First-principles data

ωB97X-D3(BJ) gives gas-phase silyl group transfer between Al(CH3)3 and Si2Cl6 producing Al(SiCl3)(CH3)2 and SiCl3CH3 a new Al–Si bond length in the first product of 2.44 Å, a Mayer bond order (MBO) of the newly formed Al–Si bond in the first product of 0.79, a q_Al (Hirshfeld, product 1) of 0.52 e, a length of the newly formed Si–C bond in the second product of 1.84 Å, a second-product Mayer bond order for the newly created Si–C bond of 1.18 and a Hirshfeld charge on Si in the second product of 0.36 e.